[r²SCAN] Co2Fe3MnSiSn (P-4m2) (remark: doubtful: it includes the strain energy of another functional's geometry): excess enthalpy over a mechanical mixture of P-4m2 Mn4Co2SnSi and P-4m2 Fe4Co2SnSi = -3.457 meV atom⁻¹